DFT results

Within r2SCAN, AgO3Pt (R-3, no. 148) is found to have a formation energy of -0.4 eV/atom.

Within r2SCAN, Al8DyMn4 (I4/mmm, no. 139) (remark: 4f moments left out) is found to have a net magnetic moment of 0.0 μB/atom.

Within LDA, AgBi2Te4 (R-3m, no. 166) is found to have a density of 8.39 g/cm³, an energy above competing phases of 28 meV/atom and a states at Fermi level of 0.69 per eV per atom.

Within RPA on RPBE's orbitals, for r2SCAN's lowest face, Ir3ReY2 (R-3m, no. 166) is found to have a surface energy by the RPA of 2.38 J/m².

Within r2SCAN+rVV10, B4CP4Si (Cm, no. 8) is found to have a bulk modulus of 180 GPa.

Within r2SCAN, IrInSn (F-43m) is found to have a net magnetic moment of 0.0 μB/atom.

Within r2SCAN+rVV10, the B3Cl3S3(11-20) surface (P63/m, no. 176) is found to have a surface energy of 0.1 J/m2.

VNi12CuZn2 (P4/mmm) was studied in r2SCAN, where its shear modulus equals 93 GPa and its Young's modulus equals 242 GPa.

YPtSn (F-43m) was studied in PBEsol, where its volume equals 24 Å³/atom.

the Ba3F48P8Pd(001) surface (Amm2, no. 38) was studied in r2SCAN+rVV10, where its surface energy equals 0.1 J/m2.

An interstitial H atom in CuS2Tb (P21/c, no. 14) was studied in r2SCAN+rVV10, against HSE06's band edges (remark: 4f levels left out), where its defect's donor level, below the conduction-band bottom equals 0.98 eV, its defect's acceptor level, above the valence-band top equals 1.20 eV and its defect's deepest level, from the nearer band edge equals 0.98 eV.

Within r2SCAN+U, Cr8PaTiSn7As7O48 (P1) is found to have a formation energy of -2.0 eV/atom.

Cd6O8Ti (Fm-3m, no. 225) was studied in HSE06, where its calculated band gap equals 1.7 eV.

BaGeZn (P-6m2, no. 187) was studied in r2SCAN, where its net magnetic moment equals 0.0 μB/atom.

Co2TiSi4O12 (P-1) was studied in r2SCAN+U+rVV10, where its bulk modulus equals 81 GPa.

Within G0W0 from r2SCAN, Zn(OH)2 (P212121) is found to have an excess of the least direct gap over the band gap by G0W0 from r2SCAN of 0.00 eV.